Computed values

With r2SCAN, we obtain for tetragonal Zn3MnZr4 (P4/mmm, no. 123) an elastic tensor component C11 of 130 GPa, an elastic tensor component C12 of 96.2 GPa, an elastic tensor component C13 of 84.6 GPa, an elastic tensor component C33 of 122 GPa, an elastic tensor component C44 of 67.3 GPa and an elastic tensor component C66 of 69.7 GPa.